compound & theory & remark & ΔH of reaction at 298 K [kJ mol⁻¹] \\
\hline
the gas-phase protolysis TaHI4 + H2 → TaH2I3 + HI & PW6B95-D3(BJ)//ωB97X-D3(BJ) & the same calculation in ωB97M-V missed its lab check on transition metals' reaction enthalpies & 130.0 \\